Calculated properties

Q: What does r2SCAN meta-GGA give for SrHBr (P4/nmm)?
A: The strongest infrared line is 747 cm-1, the strongest infrared line's intensity is 2055 km/mol, the total infrared intensity is 3181 km/mol and the highest polar longitudinal frequency is 1032 cm-1.